Computed values

gas-phase dissociative ionization e⁻ + Nb(O)HEt2 → NbHEt2 + O⁺ + 2 e⁻
functional: ωB97M-V//ωB97X-D3(BJ)
remark: not checked against measurements
thermochemical threshold energy at 0 K: 21.43 eV

amorphous In-Ga-Zn oxide (In:Ga:Zn = 2:1:3), Ga atom (bonded to 4 O; 3.15 Å from the defect) at an O vacancy holding one H (charge -1; as H on metal; the missing O was bonded to 2 In, 1 Ga and 1 Zn; nearest metals In at 2.0 Å, In at 2.2 Å, Zn at 2.5 Å, Ga at 3.0 Å and Zn at 3.1 Å)
functional: r²SCAN
remark: such values missed their lab check; a learned potential made the glass; metals trap two of the electrons, and in HSE06 such forms are almost never as stable as charge +1
quadrupole coupling C_Q of ⁷¹Ga: 18.9 MHz
field-gradient asymmetry η: 0.61

clean Al(111), Cl atom (bonded to Ta; Cl-Ta 2.43 Å) of intact adsorbed TaCl5, surface coverage 0.91 nm⁻²
functional: PBEsol ΔSCF on r2SCAN+rVV10 geometries
remark: not checked against measurements
core-level Cl 2p3/2 binding-energy shift (relative to Cl bonded to Ta in gaseous TaCl5, a mean over 5 such atoms, after adding the adsorbate-free surface's work function): -3.59 eV

Ga dangling bond (backed by three N) with the Ga replaced by Ge, near the interface of SiO$_{2}$ on the polar faces of Al$_{0.25}$Ga$_{0.75}$N, 0.6 Å from interface 1 on the Al$_{0.25}$Ga$_{0.75}$N side, metal-face Al$_{0.25}$Ga$_{0.75}$N(0001) in contact with SiO$_{2}$
functional: HISS
remark: one site in one model; includes a wider rearrangement of the stack; a hybrid's energy for a metal is a doubtful reference; not checked against measurements
passivation reaction energy (negative if exothermic) exchanging atoms with Ge and α-Ga (Fermi level at mid-gap of Al0.25Ga0.75N): 1.26 eV

β-Si3N4(0001) with 6.0 NH2 and 6.0 NH per nm², etch step (*N)2(*NH)ZrF + HCl(g) → (*N)2ZrClF···*NH2 (HCl adding across the Zr-N back bond (to *NH); Zr in place of the reacting Si atom; the site also has a dative bond to *NH), 1.50 nm² cell
functional: HSE06-D3(BJ)//r2SCAN+rVV10
calculated gap of the thin slab with its surface states (before the step): 4.35 eV
highest occupied level of the slab (before the step, relative to vacuum): -5.15 eV
lowest unoccupied level of the slab (before the step, relative to vacuum): -0.80 eV
calculated gap of the thin slab with its surface states (after the step, with any gaseous product gone): 4.51 eV
highest occupied level of the slab (after the step, with any gaseous product gone, relative to vacuum): -5.65 eV
lowest unoccupied level of the slab (after the step, with any gaseous product gone, relative to vacuum): -1.15 eV

amorphous 1:1:4 indium-gallium-zinc oxide, Zn atom (bonded to 4 O; 3.61 Å from the defect) at interstitial H (charge -1; as a hydroxyl; nearest metals Zn at 2.4 Å, Ga at 2.6 Å, Zn at 2.6 Å, Ga at 2.7 Å and Zn at 2.8 Å)
functional: HSE06 on r2SCAN geometries
remark: such values missed their lab check; a learned potential made the glass; the structure isn't a minimum in HSE06; it may ionize in a larger cell; metals trap two of the electrons, and in HSE06 such forms are almost never as stable as charge +1; includes a lasting rearrangement of the glass
quadrupole coupling C_Q of ⁶⁷Zn: 39.7 MHz

α-cristobalite SiO2(101) with 4.9 single silanols per nm², reaction O-Sn(tBu)(NMe2)2* + H2O → O-Sn(tBu)(NMe2)(OH)* + HNMe2 (co-reactant's ligand exchange; following O-H* + Sn(tBu)(NMe2)3 → O-Sn(tBu)(NMe2)2* + HNMe2; the grafted Sn is bonded to one O of the surface), 1.63 nm² cell
functional: r2SCAN+rVV10
length of the new Sn-O bond in the product: 2.03 Å
length of the new H-O bond in the product: 0.98 Å

amorphous In2O3, In atom (bonded to 5 O at 2.05 to 2.16 Å), defect-free, quenched sample 6
functional: LAK on r2SCAN geometries
remark: such values missed their lab check, which had only other elements; a learned potential made the glass
quadrupole coupling C_Q of ¹¹⁵In: -126 MHz

short-circuited Mo(110)/ZrO$_{2}$(001)/Mo(110) capacitor with a polar Pca2_1 film, 8 cation planes thick, bcc Mo strained to fit the film, abrupt single-domain model, polarization counted from cubic fluorite, with 1/2 O added and 1/2 H added for each outermost cation at its top interface, polarized toward the top interface, planes counted from the interface that the polarization points away from
functional: r2SCAN+rVV10
remark: not checked against measurements
mean cation Bader charge in cation plane 1: 2.45 e
mean cation Bader charge in cation plane 2: 2.68 e
mean cation Bader charge in cation plane 3: 2.68 e
mean cation Bader charge in cation plane 4: 2.68 e
mean cation Bader charge in cation plane 5: 2.68 e
mean cation Bader charge in cation plane 6: 2.68 e

SiO$_{2}$ on (110) silicon, Si dangling bond (backed by three Si, a centre of the Pb family) with added OH near the interface, 0.8 Å deep in Si, measured from interface 2
functional: HSE
remark: one site in one model; shallow levels aren't counted; a lower structure may be missing
stable charge across the gap of Si: 0.00 e

breaking of the Si-O bond in a cluster model of SiO$_{2}$, Si(OH)F$_{2}$-OSiH$_{3}$, on reaction with OH⁻ in the aqueous phase, no additional explicit waters, 1 M etchant, associative pathway
functional: PBE0-D3(BJ)/SMD//B3LYP-D4
remark: this method missed its lab check; the change with temperature is unreliable; with so few waters the barrier may be far off
log10 of the Eyring rate per bond in s⁻¹ (80 °C, 1 mol/L of etchant): 1.6

w-AlN, Sc–vacancy defect pair (ScAl–VN), charge +2, spin 1/2, about Cs symmetry, nucleus: Sc with 3 N at 2.01 to 2.06 Å, part of the defect and with the most spin
functional: HSE
net spin on the atom (in its Voronoi cell): 0.243 electrons
net s spin on the atom (in its PAW sphere): 0.016 electrons
net p spin on the atom (in its PAW sphere): 0.025 electrons
net d spin on the atom (in its PAW sphere): 0.072 electrons